{"compound": "C interstitial (C_i) near the interface, nitrided SiO2 on 4H-SiC polar faces", "system": "0.6 Å into the amorphous SiO2 from interface 2, the C face, (000-1), of 4H-SiC against nitrided SiO2, bonded to 1 N + 1 O + 1 Si at charge +2, bonded to 1 N + 1 O + 2 Si at charge -2", "method": "hybrid DFT (HSE06)", "remark": "one site in one model; includes a wider rearrangement of the stack; this method missed its lab check", "defect level (0/-1) above EV of 4H-SiC [eV]": 2.97, "E_CBM − ε(0/-1) in 4H-SiC [eV]": 0.16, "defect level (0/-1) above EV of a-SiO2 [eV]": 5.24, "conduction band minimum of amorphous SiO2 minus the (0/-1) charge transition level [eV]": 2.23}